DFT results

crystal, case, method, remark, core-level O 1s binding-energy shift (relative to its element's mean in the defect-free film) [eV]
amorphous In-Ga oxide (In:Ga = 2:1), "O atom (neighbours Ga at 1.86 Å (which has 4 O), Ga at 1.92 Å (4 O), Ga at 1.95 Å (5 O)), defect-free, quenched sample 1", r2SCAN ΔSCF, not checked against measurements; a learned potential made the glass, 0.88